We ran r2SCAN meta-GGA on Hg₂BeF₄ in #13 and found that its total magnetic moment per atom is 0.00 Bohr magnetons per atom.
When KTi₃Mo₁₀S₂₆ in #6 is calculated with r2SCAN meta-GGA (remark: the magnetic order is undecided), the total magnetic moment per atom is 0.03 Bohr magnetons per atom.
When Re₃C₂ in #166 is calculated with r2SCAN meta-GGA, the total magnetic moment per atom is 0.00 Bohr magnetons per atom.
We ran r²SCAN+rVV10 on ordered HgSe₀.₂₅S₀.₇₅ in #31 and found that its total magnetic moment per atom is 0.00 Bohr magnetons per atom.
We ran r²SCAN+rVV10 on Ag2Hg2PdF18 in P-3 and found that its total magnetic moment per atom is 0.00 Bohr magnetons per atom.
When Na4Ag2MnCl8 in Pmmm is calculated with r²SCAN+rVV10 (remark: the magnetic order is undecided), the total magnetic moment per atom is 0.33 Bohr magnetons per atom.
When pyrochlore-type PbTiO₃ is calculated with r²SCAN+U, the total magnetic moment per atom is 0.00 Bohr magnetons per atom.
When Ba5Bi7O18 in P1 is calculated with r2SCAN meta-GGA, the total magnetic moment per atom is 0.00 Bohr magnetons per atom.
We ran r2SCAN meta-GGA on MgNiGe₂O₆ in #15 and found that its total magnetic moment per atom is 0.00 Bohr magnetons per atom.
When Sc₂TeS₂ in #71 is calculated with r2SCAN meta-GGA, the total magnetic moment per atom is 0.00 Bohr magnetons per atom.
We ran DFT (PBEsol) on Li₅Mo₇Si₄N₁₈ in #156 and found that its total magnetic moment per atom is 0.00 Bohr magnetons per atom.
We ran r2SCAN meta-GGA on Zr₇WNi₈As₈ in #6 and found that its total magnetic moment per atom is 0.00 Bohr magnetons per atom.